Simulation summary

PBE barriers and bonds in kinetic Monte Carlo predicts that Pd(100) homoepitaxy at 390 K and a deposition rate of 0.3 ML/s has a log₁₀ of the island number density in cm⁻² of 12.93 and a seed-layer fraction not covered at 1 monolayers of 13.3 %. PBE barriers and bonds in kinetic Monte Carlo predicts that Au on Pd(100) at −2% strain, at 330 K and 0.1 ML/s has a log₁₀ of the island number density in cm⁻² of 12.48 and a seed-layer fraction not covered at 1 monolayers of 3.04 %. PBE barriers and bonds in kinetic Monte Carlo predicts that Ag-on-Ag(100) growth (strain +2%, substrate temperature 360 K, deposition rate 30 ML/s) has a log₁₀ of the island number density in cm⁻² of 12.86 and a seed-layer fraction not covered at 1 monolayers of 5.95 %. PBE barriers and bonds in kinetic Monte Carlo predicts that Pd deposited on Rh(100) at 410 K and 0.05 ML/s has a log₁₀ of the island number density in cm⁻² of 12.51 and a seed-layer fraction not covered at 1 monolayers of 16.8 %. PBE barriers and bonds in kinetic Monte Carlo predicts that Cu deposited on Rh(100) at 350 K and 0.1 ML/s has a log₁₀ of the island number density in cm⁻² of 12.79 and a seed-layer fraction not covered at 1 monolayers of 7.24 %. PBE barriers and bonds in kinetic Monte Carlo gives Rh(100) homoepitaxy at 680 K and a deposition rate of 3 ML/s a log₁₀ of the island number density in cm⁻² of 12.56 and a seed-layer fraction not covered at 1 monolayers of 8.84 %.